Simulation summary

crystal & case & functional & result \\
\hline
hexagonal YSi$_{2}$ & - & rev-vdW-DF2 & density of states within about 0.2 eV of the Fermi level 0.585 states/eV per atom; mean Fermi velocity 6.933 10⁵ m/s \\
Mn$_{2}$AlB$_{2}$ MAB phase & -2% uniaxial strain parallel to [100] & PBEsol+DMFT & largest lasting moment of a d shell in the paramagnet 0.481 μB; largest instantaneous moment of a d shell 1.868 μB; mass enhancement of the quasiparticles 1.625 \\